DFT results

r2SCAN+rVV10 gives SiMe3(OEt) adsorbed on bare Mo(110) (adsorbed without dissociation, 0.89/nm²) a shortest adsorbate–surface O–Mo distance of 2.36 Å, a largest Δd(Si-O) on adsorption of 0.052 Å, a largest Δd(C-O) on adsorption of 0.031 Å and a largest Δd(C-H) on adsorption of 0.021 Å. rev-vdW-DF2 gives SiMe3(OMe) adsorbed on bare β-Mo2N(001) (adsorbed without dissociation, 0.69/nm²) (remark: the surface is metastable, as it has a lower form) a shortest adsorbate–surface O–Mo distance of 2.30 Å.